According to r2SCAN, an O atom (bonded to 2 In and 2 Ga; 3.18 Å from the defect) at an O vacancy holding one H (charge +1; as H on metal; the missing O was bonded to 2 Ga and 1 Zn; nearest metals Ga at 1.8 Å, Ga at 1.9 Å, Zn at 2.2 Å, Ga at 2.9 Å and Zn at 3.4 Å) in In-Ga-Zn oxide (amorphous, 1:3:2 metal atomic ratio) (remark: such values missed their lab check; a learned potential made the glass) has a quadrupole coupling C_Q of ¹⁷O of -3.43 MHz and a field-gradient asymmetry η of 0.70.

At the LAK on r2SCAN geometries level, an O atom (bonded to 4 In; 2.80 Å from the defect) at an O vacancy (charge +2; the missing O was bonded to 3 In and 1 Ga; nearest metals In at 2.3 Å, Ga at 2.4 Å, In at 2.5 Å, In at 3.2 Å and Ga at 3.5 Å) in amorphous In-Ga oxide (In:Ga = 2:1) (remark: such values missed their lab check; a learned potential made the glass) shows a quadrupole coupling C_Q of ¹⁷O of -3.32 MHz.

At the r2SCAN level, an O atom (bonded to 1 In and 2 Ga at 1.84 to 2.18 Å) in amorphous InGaO_x (In/Ga = 1/1) (quenched structure 6, no defects) (remark: such values missed their lab check; a learned potential made the glass) shows a quadrupole coupling C_Q of ¹⁷O of 4.02 MHz and a field-gradient asymmetry η of 0.62.

At the LAK on r2SCAN geometries level, an O atom (bonded to 3 Ga; 3.23 Å from the defect) at interstitial H (charge -1; as H on metal; nearest metals Ga at 1.7 Å, Ga at 1.8 Å, Ga at 2.8 Å, Ga at 3.0 Å and Ga at 3.6 Å) in amorphous GaZnO_x (Ga/Zn = 5/1) (remark: such values missed their lab check; a learned potential made the glass; usually not the lowest form at this charge; includes a lasting rearrangement of the glass) shows a quadrupole coupling C_Q of ¹⁷O of 4.49 MHz.

At the HSE06 on r2SCAN geometries level, an O atom (bonded to 2 Ga and 1 Zn; 3.06 Å from the defect) at an O vacancy (charge +2; the missing O was bonded to 1 In, 1 Ga and 1 Zn; nearest metals Zn at 2.2 Å, In at 2.4 Å, Ga at 2.7 Å, Ga at 3.2 Å and Ga at 3.8 Å) in In-Ga-Zn oxide (amorphous, 1:4:1 metal atomic ratio) (remark: such values missed their lab check; a learned potential made the glass) shows a quadrupole coupling C_Q of ¹⁷O of 6.29 MHz.

According to LAK on r2SCAN geometries, an O atom (bonded to 2 In, 1 Ga and 1 Zn; 2.43 Å from the defect) at an O vacancy (charge +2; the missing O was bonded to 1 In, 1 Ga and 2 Zn; nearest metals Zn at 1.9 Å, Ga at 2.2 Å, In at 2.6 Å, Zn at 2.7 Å and Zn at 3.0 Å) in a-InGaZnO<sub>4</sub> at a low density of 4.75 g/cm³ (remark: such values missed their lab check; a learned potential made the glass; includes a lasting rearrangement of the glass) has a quadrupole coupling C_Q of ¹⁷O of -1.01 MHz.

According to HSE06 on r2SCAN geometries, an O atom (bonded to 4 Zn; 2.62 Å from the defect) at interstitial H (charge -1; as H on metal; nearest metals Zn at 1.6 Å, Zn at 1.7 Å, Zn at 2.0 Å, Zn at 2.6 Å and Zn at 3.4 Å) in amorphous InZnO_x (In/Zn = 1/3) (remark: such values missed their lab check; a learned potential made the glass; usually not the lowest form at this charge; the sign means little, as η is near 1) has a quadrupole coupling C_Q of ¹⁷O of -2.12 MHz.

According to LAK on r2SCAN geometries, an O atom (bonded to 2 In and 1 Ga; 3.01 Å from the defect) at an O vacancy holding one H (charge -1; as H on metal; the missing O was bonded to 1 In and 2 Ga; nearest metals Ga at 1.6 Å, In at 1.7 Å, Ga at 2.1 Å, Ga at 3.2 Å and Ga at 3.8 Å) in amorphous InGaO_x (In/Ga = 1/2) (remark: such values missed their lab check; a learned potential made the glass; metals trap two of the electrons, and in HSE06 such forms are almost never as stable as charge +1) has a quadrupole coupling C_Q of ¹⁷O of 5.15 MHz.

At the LAK on r2SCAN geometries level, an O atom (bonded to 4 In; 2.78 Å from the defect) at two interstitial H from a split H2 (charge 0; as one H on metal and a hydroxyl; the metals nearest to either H are In at 1.9 Å, In at 2.0 Å, In at 2.5 Å, In at 2.6 Å and In at 2.7 Å) in In-Ga-Zn oxide (amorphous, 10:1:1 metal atomic ratio) (remark: such values missed their lab check; a learned potential made the glass) shows a quadrupole coupling C_Q of ¹⁷O of 1.91 MHz.

At the LAK on r2SCAN geometries level, an O atom (bonded to 1 Ga and 3 Zn; 3.24 Å from the defect) at interstitial H (charge +1; as a hydroxyl; nearest metals Ga at 2.2 Å, Ga at 2.4 Å, Zn at 2.5 Å, Zn at 2.7 Å and Zn at 2.9 Å) in amorphous GaZnO_x (Ga/Zn = 1/2) (remark: such values missed their lab check; a learned potential made the glass) shows a quadrupole coupling C_Q of ¹⁷O of -3.46 MHz.

At the LAK on r2SCAN geometries level, an O atom (bonded to 1 Ga and 2 Zn; 2.68 Å from the defect) at interstitial H (charge -1; as H on metal; nearest metals Ga at 1.6 Å, Zn at 1.7 Å, Zn at 2.7 Å, Ga at 2.7 Å and Ga at 3.2 Å) in amorphous GaZnO_x (Ga/Zn = 1/1) (remark: such values missed their lab check; a learned potential made the glass; usually not the lowest form at this charge; includes a lasting rearrangement of the glass) shows a quadrupole coupling C_Q of ¹⁷O of 3.95 MHz.

At the HSE06 on r2SCAN geometries level, an O atom (bonded to 1 Ga and 3 Zn at 1.87 to 2.20 Å) in In-Ga-Zn oxide (amorphous, 2:1:3 metal atomic ratio) (quenched structure 4, no defects) (remark: such values missed their lab check; a learned potential made the glass) shows a quadrupole coupling C_Q of ¹⁷O of -2.72 MHz.

At the HSE06 on r2SCAN geometries level, an O atom (bonded to 1 Ga and 2 Zn at 1.84 to 1.93 Å) in amorphous GaZnO_x (Ga/Zn = 1/5) (quenched structure 4, no defects) (remark: such values missed their lab check; a learned potential made the glass; the sign means little, as η is near 1) shows a quadrupole coupling C_Q of ¹⁷O of 2.57 MHz.

At the HSE06 on r2SCAN geometries level, an O atom (bonded to 1 In, 1 Ga and 1 Zn at 1.89 to 2.11 Å) in In-Ga-Zn oxide (amorphous, 2:3:1 metal atomic ratio) (quenched structure 6, no defects) (remark: such values missed their lab check; a learned potential made the glass) shows a quadrupole coupling C_Q of ¹⁷O of 4.99 MHz.

According to LAK on r2SCAN geometries, an O atom (bonded to 2 In and 2 Zn; 3.15 Å from the defect) at an O vacancy holding two H (charge +2; as one H on metal and a hydroxyl; the missing O was bonded to 4 In; nearest metals In at 2.1 Å, In at 2.3 Å, In at 2.3 Å, In at 2.7 Å and Zn at 3.7 Å) in amorphous InZnO_x (In/Zn = 2/1) (remark: such values missed their lab check; a learned potential made the glass) has a quadrupole coupling C_Q of ¹⁷O of 1.74 MHz.

At the HSE06 on r2SCAN geometries level, an O atom (bonded to 2 In and 1 Ga at 1.84 to 2.17 Å) in amorphous In-Ga oxide (In:Ga = 1:5) (defect-free, quenched sample 5) (remark: such values missed their lab check; a learned potential made the glass) shows a quadrupole coupling C_Q of ¹⁷O of -3.25 MHz.

According to HSE06 on r2SCAN geometries, an O atom (bonded to 4 In; 3.21 Å from the defect) at an O vacancy holding two H (charge +2; as one H on metal and a hydroxyl; the missing O was bonded to 4 In; nearest metals In at 2.2 Å, In at 2.2 Å, In at 2.2 Å, In at 2.7 Å and In at 3.8 Å) in amorphous In-Ga oxide (In:Ga = 3:1) (remark: such values missed their lab check; a learned potential made the glass) has a quadrupole coupling C_Q of ¹⁷O of -1.95 MHz.

At the r2SCAN level, an O atom (bonded to 1 In and 2 Ga; to 2 In and 1 Ga without the defect; 2.46 Å from the defect) at an O vacancy holding two H (charge 0; as two H on metals; the missing O was bonded to 2 In and 2 Ga; nearest metals Ga at 1.6 Å, Ga at 1.9 Å, In at 2.9 Å, In at 3.4 Å and In at 3.5 Å) in In-Ga-Zn oxide (amorphous, 3:2:1 metal atomic ratio) (remark: such values missed their lab check; a learned potential made the glass; includes a lasting rearrangement of the glass) shows a quadrupole coupling C_Q of ¹⁷O of 4.75 MHz and a field-gradient asymmetry η of 0.45.

According to HSE06 on r2SCAN geometries, an O atom (bonded to 1 In and 3 Zn; to 1 In and 2 Zn without the defect; 3.90 Å from the defect) at interstitial H (charge +1; as a hydroxyl; nearest metals Zn at 2.3 Å, Zn at 2.4 Å, Ga at 2.8 Å, Zn at 3.1 Å and Ga at 3.2 Å) in In-Ga-Zn oxide (amorphous, 1:1:2 metal atomic ratio) (remark: such values missed their lab check; a learned potential made the glass) has a quadrupole coupling C_Q of ¹⁷O of 3.34 MHz.

According to HSE06 on r2SCAN geometries, an O atom (bonded to 2 Ga and 1 Zn; 3.13 Å from the defect) (the higher in coupling of 2 such) at an O vacancy holding two H (charge +2; as one H on metal and a hydroxyl; the missing O was bonded to 2 Ga and 2 Zn; nearest metals Ga at 1.9 Å, Zn at 1.9 Å, Ga at 2.4 Å, Zn at 2.5 Å and Zn at 3.3 Å) in amorphous GaZnO_x (Ga/Zn = 2/1) (remark: such values missed their lab check; a learned potential made the glass) has a quadrupole coupling C_Q of ¹⁷O of 5.17 MHz.

At the r2SCAN level, an O atom (bonded to 3 Ga at 1.80 to 1.95 Å) in amorphous Ga<sub>2</sub>O<sub>3</sub> (quenched structure 7, no defects) (remark: such values missed their lab check; a learned potential made the glass; the sign means little, as η is near 1) shows a quadrupole coupling C_Q of ¹⁷O of 4.79 MHz and a field-gradient asymmetry η of 0.93.

At the HSE06 on r2SCAN geometries level, an O atom (bonded to 1 Ga and 3 Zn; 3.65 Å from the defect) at interstitial H (charge +1; as a hydroxyl; nearest metals Zn at 2.2 Å, Zn at 2.4 Å, Ga at 2.4 Å, In at 2.7 Å and Zn at 2.8 Å) in amorphous In-Ga-Zn oxide (In:Ga:Zn = 1:3:6) (remark: such values missed their lab check; a learned potential made the glass) shows a quadrupole coupling C_Q of ¹⁷O of 2.60 MHz.

According to HSE06 on r2SCAN geometries, an O atom (bonded to 2 In and 1 Zn; 2.90 Å from the defect) at an O vacancy with one H 2.4 Å away (charge -1; as H on metal; the missing O was bonded to 2 In and 2 Zn; the metals nearest to the vacant site are In at 1.8 Å, Zn at 2.2 Å, In at 2.4 Å, Zn at 2.4 Å and Zn at 3.5 Å) in amorphous InZnO_x (In/Zn = 1/2) (remark: such values missed their lab check; a learned potential made the glass; it may ionize in a larger cell; metals trap two of the electrons, and in HSE06 such forms are almost never as stable as charge +1) has a quadrupole coupling C_Q of ¹⁷O of 6.62 MHz.

According to LAK on r2SCAN geometries, an O atom (bonded to 1 In and 2 Ga; 3.16 Å from the defect) at interstitial H (charge +1; as a hydroxyl; nearest metals Ga at 2.4 Å, Ga at 2.8 Å, Ga at 2.8 Å, Zn at 2.8 Å and Ga at 2.9 Å) in In-Ga-Zn oxide (amorphous, 1:2:1 metal atomic ratio) (remark: such values missed their lab check; a learned potential made the glass; includes a lasting rearrangement of the glass) has a quadrupole coupling C_Q of ¹⁷O of 5.48 MHz.

At the LAK on r2SCAN geometries level, an O atom (bonded to 2 In, 1 Ga and 1 Zn; 3.07 Å from the defect) at an O vacancy (charge 0; the missing O was bonded to 3 In; nearest metals In at 1.5 Å, In at 2.2 Å, In at 2.6 Å, In at 3.5 Å and Zn at 3.5 Å) in In-Ga-Zn oxide (amorphous, 5:1:6 metal atomic ratio) (remark: such values missed their lab check; a learned potential made the glass; includes a lasting rearrangement of the glass) shows a quadrupole coupling C_Q of ¹⁷O of 3.85 MHz.

At the LAK on r2SCAN geometries level, an O atom (bonded to 3 In; 2.66 Å from the defect) at an O vacancy holding two H (charge 0; as two H on metals; the missing O was bonded to 4 In; nearest metals In at 2.0 Å, In at 2.2 Å, In at 2.3 Å, In at 2.4 Å and In at 3.3 Å) in amorphous In<sub>2</sub>O<sub>3</sub> (remark: such values missed their lab check; a learned potential made the glass) shows a quadrupole coupling C_Q of ¹⁷O of 4.48 MHz.